r2SCAN ΔSCF on r2SCAN+rVV10 geometries run on am-HfO2 with a surface OH concentration of 6.7 per nm², N atom (in C4H13HfN2O; bonded to 2 C and Hf) of the adsorbed product of the step O-Hf(NMe2)3* + H2O → O-Hf(NMe2)2(OH)* + HNMe2 (earlier: Hf(NMe2)4 binds at O-H and loses NMe2 as HNMe2), coverage 0.84 × 10¹⁴ cm⁻² (remark: not checked against measurements; one small patch, and a learned potential made the glass; the product may have lower forms) finished: N 1s binding energy minus that of N bonded to 2 C and one Hf in Hf(NMe2)4 gas = -0.58 eV, initial-state term of ΔE_B(N 1s), referenced to N coordinated to 2 C and Hf in the free Hf(NMe₂)₄ molecule = 0.16 eV, final-state relaxation part of the N 1s chemical shift relative to N bonded to 2 C and one Hf in an isolated Hf(NMe2)4 molecule = -0.74 eV